Task: estimate the HSE03 result for orthorhombic I2LaO2Y (Imma) (remark: doubtful: it includes the strain energy of another functional's geometry).
Answer: energy of mixing from LaOI and YOI in the P4/nmm structure 9.791 meV/atom